1. Ti2ZrMoSe8 in #12, (100) plane strained biaxially by +3%: hybrid DFT (HSE06) N(E) within ~0.4 eV of EF 0.198 states/eV per atom, spin polarization near the Fermi level 64.97 %, largest on-site spin moment 1.831 μB
2. NbWTe5 in P21/m: hybrid DFT (HSE06) N(E) within ~0.4 eV of EF 0.268 states/eV per atom
3. Ba3Al2Se6 in #139: DFT (PBEsol) N(E) within ~0.4 eV of EF 0.134 states/eV per atom
4. Fe2Ir3 in #12, uud state: TM N(E) within ~0.4 eV of EF 1.045 states/eV per atom, spin polarization near the Fermi level -6.51 %, largest on-site spin moment 2.637 μB
5. C14H18Ag2Cl4As2 in #12: optB88-vdW N(E) within ~0.4 eV of EF 0.097 states/eV per atom
6. Pt5Al7 in #38, in the unit cell of Ag5Al7: DFT (PBEsol) N(E) within ~0.4 eV of EF 0.405 states/eV per atom
7. orthorhombic LaTiO3 in Pnma, -1.6% uniaxial strain along [001]: DFT (r2SCAN) N(E) within ~0.4 eV of EF 0.471 states/eV per atom, strain-induced change in total energy 1.806 meV/atom, axial stress under uniaxial loading (tensile positive) -2.779 GPa
8. carbon dioxide (CO2) in #225, at 6 GPa: hybrid DFT (HSE06) N(E) within ~0.4 eV of EF 0.405 states/eV per atom
9. TiPdGe in #62, (100)-plane biaxial strain: -1.5%, cell clamped out of plane: vdW-DF3-opt1 N(E) within ~0.4 eV of EF 0.448 states/eV per atom
10. Cs2LiFeC6N6 in #225: DFT (LDA) N(E) within ~0.4 eV of EF 0.270 states/eV per atom, spin polarization near the Fermi level -84.74 %, largest on-site spin moment 0.827 μB
11. Hf3ZrIn2C2 in P-3m1, P-3m1 order with 0% unlike pairs: BEEF-vdW N(E) within ~0.4 eV of EF 0.306 states/eV per atom
12. MnFe7B8 in #8: SCAN+rVV10 N(E) within ~0.4 eV of EF 0.566 states/eV per atom, spin polarization near the Fermi level -30.52 %, largest on-site spin moment 2.198 μB
13. Sn3Cd4S3Se4 in #160: SCAN+rVV10 N(E) within ~0.4 eV of EF 0.071 states/eV per atom
14. Ti9O17 in #2, (010) plane strained biaxially by -1%: hybrid DFT (HSE06) (remark: doubtful: the cells may differ in a second way, such as a distortion that only some of them made, so their differences needn't come from the stated change) N(E) within ~0.4 eV of EF 0.288 states/eV per atom, strain-induced change in total energy 4.260 meV/atom, direction-averaged in-plane stress σip (positive for tension) -2.511 GPa
15. Ca2RuCu3O6 in C2/m, on the lattice of Ca2RuAg3O6: optPBE-vdW N(E) within ~0.4 eV of EF 0.639 states/eV per atom
16. Ni8AgAu3 in #187: HLE17 N(E) within ~0.4 eV of EF 1.338 states/eV per atom, spin polarization near the Fermi level -71.42 %, largest on-site spin moment 0.465 μB
17. Co4Pd4PtRu4 in #87, in the unit cell of Co4Pd4PtNi4: BEEF-vdW N(E) within ~0.4 eV of EF 1.220 states/eV per atom, spin polarization near the Fermi level -23.63 %, largest on-site spin moment 1.398 μB
18. SnSi6C3Ge4 in #8: MS1 N(E) within ~0.4 eV of EF 0.167 states/eV per atom
19. Pd2Cu7Sn3 in Imm2, on the lattice of Ni2Cu7Sn3: DFT (PBEsol) N(E) within ~0.4 eV of EF 0.302 states/eV per atom
20. Ca3Ag2Sn2As4 in #164, (0001) plane strained biaxially by +0.5%: DFT (LDA) N(E) within ~0.4 eV of EF 0.155 states/eV per atom
21. InGa2S4 in #6: SCAN+rVV10 N(E) within ~0.4 eV of EF 0.155 states/eV per atom
22. SrCd2YTe4 in #74, Imma site ordering, fraction of unlike pairs = 62%: r2SCAN+D3(BJ)-ATM+SOC N(E) within ~0.4 eV of EF 0.417 states/eV per atom
23. Ru5NiSi6 in #12: vdW-DF-cx N(E) within ~0.4 eV of EF 0.429 states/eV per atom
24. Nb12MoW3 in I4/mmm: DFT (PBEsol) N(E) within ~0.4 eV of EF 1.083 states/eV per atom